First-principles data

Q: What does HSE06 give for AgAlTe2 (Pmn21) (remark: doubtful: it includes the strain energy of another functional's geometry)?
A: The formation energy is -0.41 eV per atom.

Task: estimate the MS0 result for AuGa (P2_1/m, no. 11) (at the lattice parameters of AuSn).
Answer: DOS near EF (about ±0.2 eV) 0.335 states/eV per atom and average Fermi velocity 9.654 10⁵ m/s

Q: What does vdW-DF-C09 give for In2GaN2As (P3m1, no. 156)?
A: The atomic volume is 18.1 Å3/atom.

Q: What does HSE06 give for AlB2N3 (Cm, no. 8) (P = 2.5 GPa)?
A: The calculated minimum direct energy gap is 4.623 eV.

Task: estimate the HSE03 result for VSn (I4/mmm).
Answer: calculated band gap 0.00 eV

Task: estimate the HSE06 result for Pt6Zn2N (Fm-3m, no. 225) (at the lattice parameters of Ni6Zn2N).
Answer: calculated band gap 0.00 eV

Task: estimate the PBEsol result for BaSrAg (I4mm, no. 107).
Answer: atomic volume 37.8 Å3/atom

Q: What does MS1 give for Nb2V3Fe (R-3m) (-3% biaxial strain in the (0001) plane)?
A: The atomic volume is 14.1 Å3/atom.

Task: estimate the r2SCAN result for Co6Zn3Si2Ge (Cmmm, no. 65) (+2% biaxial strain parallel to (001)).
Answer: cell parameter a 3.990 Å, unit cell dimension b 11.99 Å, unit-cell edge length c 5.607 Å, density 8.399 g/cm3, avg. NN distance rNN 2.387 Å and distance from cobalt to the closest atom in its first coordination shell 2.338 Å

Q: What does HLE17 give for MgCdSi2P4 (I-4, no. 82)?
A: The CBM effective mass is 0.47 m_e.

Experimentally, unstrained BeO (P63mc) has a band gap of 10.5 eV (300 K, average over anisotropy).
Q: What does PBEsol give for BeO (F-43m, no. 216) (+3% biaxial strain parallel to (001))?
A: The calculated minimum direct energy gap is 6.930 eV.

Q: What does PBEsol give for Mg3Cu2 (P-3m1, no. 164)?
A: The product of resistivity and electron mean free path along the c direction is 7.816 10⁻¹⁶ Ω m².